Computed values

pristine (-111) facet of m-HfO2, N atom (in C3H8N; bonded to 2 C, and to Hf of the surface) of the adsorbed product of the step Hf(NEtMe)4 → Hf(NEtMe)3* + NEtMe*, adsorbed at a surface density of 0.76 × 10¹⁴ per cm² | HSE06 ΔSCF on r2SCAN+rVV10 geometries (remark: its lab check passed, but had no case like this; the product may have lower forms) | core-level N 1s binding energy (from the vacuum level of the adsorbate-free surface, calibrated to one measured line) 401.94 eV
methylated amorphous SiO2 with 2.8 Si-CH3/nm² and 1.4 OH/nm² (model of SiOCH), reaction OH* + toluidine → C7H8N* + H2O (toluidine = p-toluidine), 10 Pa gas pressure, 1.45 nm² cell | transition-state theory on ωB97M-V//r2SCAN+rVV10 (remark: r2SCAN+rVV10 missed its lab check on sticking probabilities; one patch of a glass that a learned potential made; the slab may have a lower form) | log10 of the net rate per site in s⁻¹, ignoring competing reactions (150 °C) -12.7 | log10 of the net rate per site in s⁻¹, ignoring competing reactions (250 °C) -10.7 | log10 of the net rate per site in s⁻¹, ignoring competing reactions (350 °C) -9.3 | log10 of the net rate per site in s⁻¹, ignoring competing reactions (450 °C) -8.3